DFT results

- Ga₂Al₄NiY in #166: PBEsol softest optical mode frequency at q = 0 (negative if unstable) 82.93 1/cm
- Al₃Ga₂PdZn₃ in #189: HSE06 softest optical mode frequency at q = 0 (negative if unstable) 57.63 1/cm
- AlAg₂Ti in #123: PBEsol softest optical mode frequency at q = 0 (negative if unstable) 90.76 1/cm
- La2AgAuIn4 in Amm2: HSE06 softest optical mode frequency at q = 0 (negative if unstable) 50.88 1/cm
- AlCr₂Ti₂C₃ MAX phase: MACE-MPA-0 (machine-learned potential) softest optical mode frequency at q = 0 (negative if unstable) 68.94 1/cm
- Ni₄PtFe₂Mn in #123: PBEsol softest optical mode frequency at q = 0 (negative if unstable) 128.1 1/cm
- Ta2Ni5Pd5 in Pmmm: PET-OMat-S (machine-learned potential) softest optical mode frequency at q = 0 (negative if unstable) 65.53 1/cm
- Bi₅Hf₃In in #191: PET-OMat-S (machine-learned potential) softest optical mode frequency at q = 0 (negative if unstable) -63.92 1/cm